First-principles data

Task: estimate the r2SCAN meta-GGA result for ZnBe7O8 (P-4m2) (temperature: 300).
Answer: κ_L,c(300 K) from DFT (r2SCAN) + phonon BTE 18.89 W/(m K)

Q: What does r²SCAN+rVV10 give for GaAl₄As₅ (Cmc2₁) (temperature: 300)?
A: The κ_L,c(300 K) from DFT (r2SCAN) + phonon BTE is 42.67 W/(m K).

Q: What does r2SCAN meta-GGA give for MgGe(BO₃)₂ (R3̄) (temperature: 300)?
A: The κ_L,c(300 K) from DFT (r2SCAN) + phonon BTE is 12.83 W/(m K).

Q: What does r2SCAN meta-GGA give for Ta5Nb3O12 (R-3) (temperature: 300, grain: 50)?
A: The κ_L,c(300 K) from DFT (r2SCAN) + phonon BTE is 10.87 W/(m K) and the r2SCAN lattice thermal conductivity for 50 nm grains normalized to the bulk value at room temperature is 30 %.

Task: estimate the r2SCAN meta-GGA result for SrRu₂H₆ (Pnma) (temperature: 300).
Answer: κ_L,c(300 K) from DFT (r2SCAN) + phonon BTE 4.58 W/(m K)

Q: What does r2SCAN meta-GGA give for PtGe₃O₈ (Cmmm) (temperature: 300)?
A: The κ_L,c(300 K) from DFT (r2SCAN) + phonon BTE is 49.90 W/(m K).

Q: What does r²SCAN+rVV10 give for RaCd₂Sb₂ (Pnma) (temperature: 300)?
A: The κ_L,c(300 K) from DFT (r2SCAN) + phonon BTE is 0.70 W/(m K).

Task: estimate the r²SCAN+rVV10 result for TaOBr₂ (C2/m) (temperature: 300).
Answer: κ_L,c(300 K) from DFT (r2SCAN) + phonon BTE 12.73 W/(m K)